Computed values

Within r2SCAN+rVV10, C2/m BiS2(110) on Pnma GeS(100) is found to have a work of separation W_sep of 0.405 J/m^2, a shortest interatomic distance across the interface of 2.53 Å and an interface dipole Δ of -0.137 eV.

the W-terminated tungsten carbide (0001)–cobalt aluminide (110) interface was studied in r2SCAN+rVV10, where its work of separation W_sep equals 4.77 J/m^2, its work of adhesion (capped at twice the metal surface energy) equals 4.77 J/m^2, its equilibrium wetting angle θeq equals 38.3 ° and its interlayer distance at the interface equals 2.22 Å.

the cubic zinc sulfide (110)/antiperovskite potassium auride oxide (110) heterojunction was studied in r2SCAN+rVV10 with HSE06 band edges, where its ΔEv (ZnS relative to K3AuO) equals -0.536 eV and its ΔEc (ZnS relative to K3AuO) equals 1.46 eV.

Within r2SCAN+rVV10 with HSE06 band edges, Pnma Li3PO4(100) on P-3m1 CaMg2Bi2(10-11) is found to have a ΔEv (Li3PO4 relative to CaMg2Bi2) of -5.20 eV and a ΔEc (Li3PO4 relative to CaMg2Bi2) of 2.19 eV.

Within r2SCAN+rVV10, fcc gold(111)/rhombohedral RbLaO2(10-14), lattice match 2 (remark: this method failed a lab check: work of separation) is found to have a work of separation W_sep of 0.779 J/m^2.

Within HSE06 + spin-orbit coupling, the Ga0.875Al0.125N/Al0.8125In0.1875N heterojunction on GaN(10−10) is found to have a ΔEc (Al0.8125In0.1875N relative to Ga0.875Al0.125N) of 0.0895 eV, a computed bandgap of Ga0.875Al0.125N of 3.42 eV and a computed bandgap of Al0.8125In0.1875N of 3.59 eV.

Within r2SCAN+rVV10, P-4m2 Ga2AsP(100) [zincblende (110)] on F-43m YNiBi(110) is found to have a work of separation W_sep of 1.44 J/m^2, a shortest interatomic distance across the interface of 2.27 Å and an interface dipole Δ of 1.02 eV.

Within r2SCAN+rVV10 with HSE06 band edges, P-3m1 HfS2(0001) on C2/m Ga4GeO8(001) is found to have a ΔEv (HfS2 relative to Ga4GeO8) of 2.51 eV and a ΔEc (HfS2 relative to Ga4GeO8) of 0.106 eV.

1L-SnS contacted by 1T-TaS2 was studied in r2SCAN+rVV10 with HSE06 band edges (remark: this method failed a lab check: a barrier's change between two contacts, against spectra), where its Schottky barrier Φn equals 1.80 eV and its Schottky barrier Φp equals 0.337 eV.

Within r2SCAN+rVV10 with HSE06 band edges, the tetragonal AlInAs2(001) [zincblende (100)]/trigonal tellurium(10-10) heterojunction is found to have a ΔEv (AlInAs2 relative to Te) of -0.531 eV and a ΔEc (AlInAs2 relative to Te) of 0.455 eV.

rock-salt lutetium nitride (100)/orthorhombic InGaN2(010) [wurtzite (10-10)] was studied in r2SCAN+rVV10, where its work of separation W_sep equals 1.40 J/m^2, its shortest interatomic distance across the interface equals 2.30 Å and its interface dipole Δ equals -0.869 eV.

the sodium chloride (110)–scandium trialuminide (111) interface was studied in r2SCAN+rVV10 (remark: this method failed a lab check: a work of adhesion's change between two substrates), where its work of separation W_sep equals 0.390 J/m^2, its work of adhesion (capped at twice the metal surface energy) equals 0.394 J/m^2 and its equilibrium wetting angle θeq equals 138 °.

the cubic lead sulfide (111)/hexagonal Sr3GaN3(0001) heterojunction was studied in r2SCAN+rVV10 with HSE06 band edges, where its ΔEv (PbS relative to Sr3GaN3) equals 0.302 eV and its ΔEc (PbS relative to Sr3GaN3) equals -0.675 eV.

the ZrO2-terminated barium zirconate (001)–silver(001) interface was studied in r2SCAN+rVV10, where its interlayer distance at the interface equals 2.58 Å.

4H-CdBr2(0001) [4H polytype]/rhombohedral copper indium oxide (01-12) was studied in r2SCAN+rVV10, where its work of separation W_sep equals 0.344 J/m^2, its shortest interatomic distance across the interface equals 3.10 Å and its interface dipole Δ equals -0.432 eV.

the tetragonal potassium tetrachloropalladate(II) (001)/cubic rubidium hydride (100) heterojunction was studied in r2SCAN+rVV10 with HSE06 band edges, where its ΔEv (K2PdCl4 relative to RbH) equals -2.05 eV and its ΔEc (K2PdCl4 relative to RbH) equals -2.90 eV.

Within r2SCAN+rVV10 with HSE06 band edges, the cubic gallium arsenide (110)/cubic rubidium fluoride (100) heterojunction, lattice match 2 is found to have a ΔEv (GaAs relative to RbF) of 2.28 eV and a ΔEc (GaAs relative to RbF) of -4.16 eV.

P6/mmm LaCu2(0001) on P63/mmc Mg(0001) was studied in r2SCAN+rVV10, where its work of separation W_sep equals 1.99 J/m^2, its shortest interatomic distance across the interface equals 2.48 Å and its contact potential difference (CPD) equals 0.478 eV.

Cd3 S1 Te2 (P3m1) was studied in an estimate of the branch point (r2SCAN), where its E_CNL − EV equals 0.74 eV.

Within r2SCAN+rVV10, the YLF(112)–platinum(001) interface (remark: this method failed a lab check: a work of adhesion's change between two substrates) is found to have a work of separation W_sep of 0.530 J/m^2, a work of adhesion (capped at twice the metal surface energy) of 0.530 J/m^2 and an equilibrium wetting angle θeq of 142 °.

the Ge0.3125Si0.6875/Ge0.40625Si0.59375 heterojunction on Si(001) was studied in HSE06 + spin-orbit coupling, where its ΔEc (Ge0.40625Si0.59375 relative to Ge0.3125Si0.6875) equals 0.0357 eV, its ΔEv (Ge0.3125Si0.6875 relative to Ge0.40625Si0.59375) equals -0.100 eV, its computed bandgap of Ge0.3125Si0.6875 equals 0.896 eV and its computed bandgap of Ge0.40625Si0.59375 equals 0.831 eV.

Within r2SCAN, Ag on AlSb(110) is found to have a specific interface energy γi of 0.686 J/m^2.

Within r2SCAN+rVV10, the magnesium fluoride (100)–molybdenum(110) interface is found to have an interlayer distance at the interface of 2.16 Å.

an orthorhombic copper monotelluride (001)/orthorhombic Bi2GeO5(100) stack, lattice match 2 was studied in r2SCAN+rVV10 with HSE06 band edges (remark: this method failed a lab check: a barrier's change between two metals on one substrate), where its Schottky barrier Φn equals 0.306 eV and its Schottky barrier Φp equals 3.23 eV.